Calculated properties

## ordered InAs₀.₇₅Sb₀.₂₅ [R3m]
HSE06 results
volume: 30.1 Å³ per atom

## Zr₂AuGa [Pmmm]
PET-OMat-S (machine-learned potential) results
volume: 19.3 Å³ per atom